First-principles data

C22H30N12NiO8 (space group No. 2) / r2SCAN+rVV10 / E above hull 186 meV per atom / cohesive energy 4.75 eV/atom / density 1.66 g/cm3